{"compound": "AlO₆ScY₂(112̄0) surface", "space_group": "P6̄m2, No. 187", "system": "film thickness 7.0 Å", "method": "HSE03", "E_vac − E_VBM [eV]": 5.95}
{"compound": "Ca₃H₂I₄(100) surface", "space_group": "I4/mmm, No. 139", "system": "film thickness 8.9 Å", "method": "r2SCAN meta-GGA", "E_vac − E_VBM [eV]": 6.60}
{"compound": "zirconium nitride fluoride (ZrNF)", "space_group": "P2₁/c, No. 14", "system": "(001) surface plane, film thickness 5.3 Å", "method": "DFT (PBEsol)", "E_vac − E_VBM [eV]": 2.95}
{"compound": "GeN₂Sn(010) surface", "space_group": "Ima2, No. 46", "system": "film thickness 7.8 Å", "method": "RPBE", "E_vac − E_VBM [eV]": 4.41}
{"compound": "F₆Na₂Th(101̄0) surface", "space_group": "P6̄2m, No. 189", "system": "film thickness 20.7 Å", "method": "r2SCAN+D4", "E_vac − E_VBM [eV]": 8.30}
{"compound": "diamond (carbon)", "system": "(111) surface plane, H-capped slab of thickness 14.4 Å", "method": "DFT (PBEsol)", "E_vac − E_VBM [eV]": 3.37}
{"compound": "Al2CO", "space_group": "P-6m2", "system": "(11-20) surface, 3.5 Å film", "method": "HSEsol", "E_vac − E_VBM [eV]": 6.12}
{"compound": "ferrous metasilicate (FeSiO₃)", "space_group": "C2/c, No. 15", "system": "(001) surface plane, film thickness 5.0 Å", "method": "PBE0", "E_vac − E_VBM [eV]": 6.54}
{"compound": "Pt3Se2S4", "system": "sheet", "method": "HSE06 hybrid DFT", "E_vac − E_VBM [eV]": 6.67}
{"compound": "Pb₃Se₂Te(001) surface", "space_group": "Immm, No. 71", "system": "film thickness 19.8 Å", "method": "HSE06@PBE", "E_vac − E_VBM [eV]": 4.66}
{"compound": "CCl₂N₂Sr₂(010) surface", "space_group": "C2/m, No. 12", "system": "film thickness 6.3 Å", "method": "HSE06@PBE", "E_vac − E_VBM [eV]": 5.38}
{"compound": "aluminum nitride (AlN)", "space_group": "F4̄3m, No. 216", "system": "(110) surface plane, film thickness 12.4 Å", "method": "r2SCAN meta-GGA", "E_vac − E_VBM [eV]": 5.82, "experimental value": "AlN (P63mc): ionisation energy 9.5 eV (air-exposed epitaxial film, unchanged after sputter and anneal, synchrotron ARUPS)"}
{"compound": "corundum-type gallium(III) oxide(0001) surface", "system": "film thickness 9.0 Å", "method": "DFT (PBE)", "E_vac − E_VBM [eV]": 6.91}
{"compound": "CdS₂Zn(101̄0) surface", "space_group": "P6₃mc, No. 186", "system": "film thickness 3.5 Å", "method": "HSE06 hybrid DFT", "E_vac − E_VBM [eV]": 6.42}
{"compound": "cadmium telluride (CdTe)", "system": "(110) surface slab, t ≈ 12 Å, outermost Te atoms replaced with S", "method": "r2SCAN meta-GGA", "E_vac − E_VBM [eV]": 5.65}
{"compound": "R-niobium(V) oxide(100) surface", "system": "film thickness 12.9 Å", "method": "DFT-LDA", "E_vac − E_VBM [eV]": 6.12, "experimental value": "Nb2O5 (phase not stated): ionisation energy 7.79 eV"}
{"compound": "Ba2AlSb", "space_group": "Amm2", "system": "(010) surface, 5.2 Å film", "method": "DFT (PBE)", "E_vac − E_VBM [eV]": 2.38}
{"compound": "Al₃As₄B(112̄0) surface", "space_group": "R3m, No. 160", "system": "film thickness 7.7 Å", "method": "DFT-LDA", "E_vac − E_VBM [eV]": 5.38}
{"compound": "indium(III) nitride (InN)", "system": "(112̄0) surface plane, film thickness 3.6 Å", "method": "HSEsol", "E_vac − E_VBM [eV]": 6.19}
{"compound": "4H-silicon carbide(101̄0) surface", "system": "H-capped slab of thickness 5.3 Å", "method": "PBE+D3", "E_vac − E_VBM [eV]": 5.11}
{"compound": "Ga2AlN3", "space_group": "Imm2", "system": "(010) surface, 18.9 Å film", "method": "DFT (PBE)", "E_vac − E_VBM [eV]": 5.85}
{"compound": "rock salt magnesium selenide(001) surface", "system": "film thickness 8.2 Å", "method": "rSCAN", "E_vac − E_VBM [eV]": 5.66}
{"compound": "CdSSeZn(112̄0) surface", "space_group": "R3m, No. 160", "system": "film thickness 12.0 Å", "method": "PBE+D3(BJ)", "E_vac − E_VBM [eV]": 5.65}
{"compound": "Ga₂SeTe", "space_group": "P3m1, No. 156", "system": "2D form, thickness of 2 layers", "method": "r2SCAN+D3(BJ)", "remark": "doubtful", "E_vac − E_VBM [eV]": 5.73}